{"compound": "α-Al2O3", "system": "complex of O-site F and an O vacancy defect (F_O–Vac_O), net spin moment: 0 μB for charge -1, 1 μB for charge -2", "method": "DD-r²SCAN", "remark": "a lower electronic state was found; the same atoms are lower as another defect; such values missed their lab check", "E_abs for electron photoemission to the conduction band from q = -2 (vertical) [eV]": 2.66, "vertical emission energy for recombination of a valence band hole with the defect in charge state -2 [eV]": 7.49}
{"compound": "InGaZnO4", "space_group": "No. 10", "system": "complex of Zn-site Mg and O-site N (Mg_Zn–N_O), ordered cations, at the O site with nearest neighbours 2 Ga + 2 Zn (d_avg = 2.03 Å), spin moment 1 μB in the 0 charge state and 0 μB in the -1 charge state", "method": "HSE06", "remark": "the pair isn't bound at some charges; such energies were too low in their lab check", "E_abs for electron photoemission to the conduction band from q = -1 (vertical) [eV]": 2.12, "vertical emission energy for recombination of a valence band hole with the defect in charge state -1 [eV]": 0.90}